Simulation summary

Crystal & Case & Functional & Remark & Result \\
\hline
CH3N(CH)CH3 on Al-terminated D0₂₃-ZrAl3(110) & - & r2SCAN+rVV10//rev-vdW-DF2 & the same calculation in rev-vdW-DF2 missed its lab check & E_f [CH4(g)/NH3(g)/H2(g) reference] 3.03 eV \\
elementary step Si2Cl6* → SiCl2SiCl3* + Cl* on CoSi2(111) (Si termination) with CH2CHCH2 pre-adsorbed at 5.4 per nm² & 1.12 nm² cell & harmonic transition-state theory on RPBE//rev-vdW-DF2 & the surface itself rearranges; the barrier may be too high, as the path starts above the reactants' lowest state; the layer rearranges into a higher form than its reference, and a lower one may exist; the barrier may be too low, as DFT didn't follow the whole path; may be too fast, as any rise to the separated fragments isn't counted; the reactant is unbound in this method, so this means little & log10(k_f/s⁻¹) at 200 °C -4.4; log10(k_f/s⁻¹) at 300 °C -1.4; log10(k_f/s⁻¹) at 400 °C 0.8 \\
fluorinated bixbyite In2O3(111), with 3.4 F per nm² & reaction In(NH2)* + 2 F* → In vacancy + InF2(NH2)(g) at a top In atom (originally bonded to 3 O and 3 F), 1.78 nm² cell & ωB97M-V//r2SCAN+rVV10 & not checked against measurements & energy required for desorption of the etch product 6.42 eV \\
initially clean Pd(111) after adsorption of 7.6 Cl atoms per nm² & reaction HCl(g) → Cl(surface) + 1/2 H2(g), 0.79 nm² cell & RPBE//r2SCAN+rVV10 & r2SCAN+rVV10 missed its lab check; its electronic state is in doubt; r2SCAN+rVV10's magnetism here may be an artefact & ΔE_r averaged over coverage from 0 to this value 0.02 eV \\